## ZrMn2Ge2 (I4/mmm, no. 139)
r²SCAN results
maximum local magnetic moment: 2.64 Bohr magnetons
μ_0M: 0.73 T
Fermi-level spin polarization magnitude: 4 %
energy of the lowest non-ferromagnetic order relative to the ferromagnetic state: 4 meV per magnetic atom

## NdMnCuGe2 (I-4m2, no. 119)
r²SCAN results
remark: 4f moments left out
maximum local magnetic moment: 3.64 Bohr magnetons
μ_0M: 0.49 T
Fermi-level spin polarization magnitude: 34 %
energy of the lowest non-ferromagnetic order relative to the ferromagnetic state: 60 meV per magnetic atom

## Cs3Co4O8 (Cm)
r2SCAN+U results
maximum local magnetic moment: 2.89 Bohr magnetons
μ_0M: 0.04 T
energy of the lowest non-ferromagnetic order relative to the ferromagnetic state: -262 meV per magnetic atom

## MnFe5N2 (C2, no. 5)
r²SCAN results
maximum local magnetic moment: 3.08 Bohr magnetons
μ_0M: 1.31 T
Fermi-level spin polarization magnitude: 45 %
energy of the lowest non-ferromagnetic order relative to the ferromagnetic state: -18 meV per magnetic atom